r²SCAN with HSE06 band edges gives interstitial Si in hexagonal lanthana in P-3m1 (optimal growth conditions for doping, Si at -0.27 eV on a chemical-potential scale where the pure element is 0) (remark: a lower state may be missing; an unsure finite-size correction; not checked against measurements) a formation energy for EF in the middle of the band gap of 0.09 eV.
HSE06 ΔSCF on r²SCAN+rVV10 geometries predicts that a C atom (bonded to 3 H and C; one of 2 alike) of intact adsorbed acetylacetone (enol) on clean α-Al2O3(1-102) slab (areal coverage of 0.82 per square nanometer) (remark: not checked against measurements; at best metastable, as a reacted form is lower) has a core-level C 1s binding-energy shift relative to C bonded to 3 H and C in gaseous Hacac, a mean over 2 such atoms of 0.32 eV.
r2SCAN meta-GGA gives F at the (21-31) twin boundary in hcp Ru (one solute atom per 0.93 nm²) (remark: only its sign was checked against measurements; the host has moments that may be an artifact) a change in Griffith work of interfacial separation per solute atom (Rice-Wang, negative if embrittling), solute kept at the site where cleavage finds it of -3.08 eV and a change in ideal work of separation per area, solute remaining where cleavage leaves it of -0.53 J/m².
DD-r²SCAN gives a complex of a Hf dopant on an Al site and a Zr dopant on an Al site in aluminum nitride (global-minimum configuration found for each charge state) (remark: not checked against measurements) a charge-state -1 relaxation volume, Fermi level pinned to the valence band edge of 18.9 Å^3, a ΔV_rel (q = -1, EF = EC) of 11.9 Å^3, a dΔE_f/dε for (001) in-plane biaxial strain (positive in tension), q = -1, εF = 0 at the VBM of -682 meV/%, a strain derivative of the defect formation energy for uniaxial stress along [100] (tensile strain positive), charge state -1, EF at the VBM, minimum over defect orientations of -272 meV/% and an upper limit over orientations of the formation energy vs. tensile strain slope, uniaxial stress along [100], charge -1, Fermi energy at the valence band edge of -228 meV/%.
HSE06 on r²SCAN geometries predicts that an O atom (bonded to 4 Zn; 3.54 Å from the defect) at an O vacancy with one H 2.5 Å away (charge -1; as H on metal; the missing O was bonded to 1 In and 3 Zn; the metals nearest to the vacant site are Zn at 1.5 Å, Zn at 1.7 Å, In at 2.1 Å, Zn at 2.1 Å and Zn at 3.1 Å) in amorphous ternary oxide containing indium and zinc in a mole ratio of 1 to 3 (remark: such values missed their lab check; a learned potential made the glass; it may ionize in a larger cell; metals trap two of the electrons, and in HSE06 such forms are almost never as stable as charge +1) has a C_Q (e²qQ/h) of ¹⁷O of 1.88 MHz.
RPBE predicts that O diffusion along the coincidence interface of Mo(110) with N-terminated TiN(111) (matched at 14:13 surface cells, rotated by 0.8°, TiN strained by 0.2% and -2.7%) (remark: the same calculation in r2SCAN missed its lab check; an idealized interface) has an E_seg relative to the most stable bulk Mo site (negative = bound) of -1.80 eV.
ωB97X-D3(BJ) gives the ligand-exchange pathway from PtCl2(CO)2 + Al(C2H5)3 to Pt(C2H5)Cl(CO)2 + Al(C2H5)2Cl in the gas phase a length of the reacting Pt–Cl bond in the first reactant of 2.28 Å, a MBO of the reacting Pt–Cl bond in reactant 1 of 0.81, a Hirshfeld charge q_Pt in reactant 1 of 0.33 e, a second reactant's reacting Al–C bond length of 1.96 Å, a BO_Mayer(Al–C) of the reacting bond in reactant 2 of 1.03 and a Hirshfeld atomic charge q(Al) in the second reactant of 0.57 e.
PBE0-D3(BJ)//ωB97X-D3(BJ) gives the abstraction In(CH3)3(g) + O(g) → In(CH2)(CH3)2(g) + OH(g) (remark: the same calculation in ωB97M-V missed its lab check on activation energies; the saddle lies below the separated products) an activation enthalpy ΔH‡ at 298 K for the triplet pathway from isolated reactants of -64.9 kJ mol⁻¹.
r2SCAN meta-GGA predicts that an In atom (bonded to 7 O at 2.11 to 2.64 Å) in amorphous In-Ga oxide (In:Ga = 3:1) (defect-free, quenched sample 7) (remark: such values missed their lab check, which had only other elements; a learned potential made the glass) has a ¹¹⁵In quadrupole coupling C_Q (eQV_zz/h) of 270 MHz and an asymmetry parameter of the nuclear quadrupole interaction of 0.45.
HSE06 hybrid DFT gives a complex of a Si substitutional and interstitial H in germanium (at the measured lattice, charge 0, spin 1/2, about C3v symmetry, nucleus: Ge with 4 Ge at 2.44 to 2.45 Å, 8.41 Å from the atom with the most spin, mean of 3 alike) (remark: this charge is never the stable one; probably depends on the cell's size; the isotropic part lacks core polarization) an isotropic hyperfine coupling A_iso of the ⁷³Ge nucleus of -15.6 MHz and a ⁷³Ge axial hyperfine parameter b (defined by A∥ = a + 2b) of -0.39 MHz.
rev-vdW-DF2 gives F at the coincidence interface of Mo(110) with two sheets of graphene (one solute atom per 1.12 nm², matched at 16:22 surface cells, rotated by 6.2°, graphene strained by -0.1% and -2.6%) (remark: the same calculation in r2SCAN missed its lab check; an idealized interface, with no sites tried inside the graphene) a segregation-induced change in the ideal work of separation per solute atom left on the graphene side (Rice-Wang, negative = embrittling) of 1.50 eV.
optB88-vdW//rev-vdW-DF2 predicts that SiHCl2 on Co/Si-terminated CoSi(100) in the presence of preadsorbed PF3 (4.3 × 10¹⁴ cm⁻²) (1.17 nm² surface supercell) (remark: the same calculation in rev-vdW-DF2 missed its lab check on clean surfaces) has a reaction energy to form it from the gases HCl, SiH4 and H2 of -2.48 eV and a ΔE_ads relative to the clean surface (positive = weaker adsorption) of 0.51 eV.
TASK on r²SCAN+rVV10 geometries gives S-site-doped 2H-MoS2 (P63/mmc) with an atomic ratio Ge/(S + Ge) of 2.08% (7.7×10²⁰ cm⁻³) (periodically doped bulk layered solid, neutral dopants, cell held at the pristine r2SCAN+rVV10 size and shape, no spin-orbit interaction) (remark: not checked against measurements; the valence band edge is ill-defined) an Ev(doped) − Ev(undoped) for the lowest sublevel of the split edge of -0.227 eV, a spectral weight of the lowest VBM-derived level of 43 %, a ΔE on doping of the 2nd-lowest split VBM level of 0.330 eV and a spectral weight in the next-to-lowest level arising from valence band edge splitting of 54 %.
HSE06-D3(BJ)//r²SCAN+rVV10 with a CCSD(T) cluster correction gives the etch step (*Si)2(*SiBr)SiBr + H2O(g) + H2O(g) → (*Si)2(*SiBr)Si(OH) + HBr(g) + H2O(g) (H2O replacing Br, with a second H2O as the proton's relay) on Br-terminated Si(100)-(2×1) (one Br per dimer atom) (1.18 nm² supercell) (remark: not checked against measurements) a co-adsorption energy of the two reactant molecules (negative if bound) of -0.51 eV, a ΔE_rxn with reactants and products at infinite separation of 0.22 eV, a reaction energy from separated reactants to adsorbed products of -0.35 eV and an E(both gaseous products desorbed) − E(both adsorbed) of 0.57 eV.
DD-r²SCAN + one-dimensional multiphonon theory with HSE06 coupling predicts that a complex of a Mg dopant on a Hf site and interstitial H in HZO in Pc (total magnetic moment 1 μB for q = -2 and 0 μB for q = -3) (remark: one charge is never the lowest (negative U); a lower electronic state was found; the pair isn't bound at some charges; one vibration describes it poorly; the carrier changes its orbital on the way; from an extrapolated curve; such values missed their lab check badly, and real capture can be far faster) has a σn(T = 300 K) for direct multiphonon capture of an electron at a defect of charge -2 of 1.5e-19 cm².
ωB97M-V/SMD//B3LYP-D4 predicts that the first saddle point for aqueous HF/H3PO4 cleavage of the Si-N bond of Si(NH2)2(OH)-N(SiH3)2, a cluster model of SiN_x, with HF as the etchant (3 further explicit waters, etchant at 1 mol/L, its parts already together, associative path; at this point: Si-O forms) has a Si-N Wiberg bond order (bond to the leaving group) of 0.75, an IAO-derived charge of the silicon center of 1.77 e, an IAO charge on the leaving N of -1.34 e and a Wiberg bond index of the forming Si–O bond of 0.18.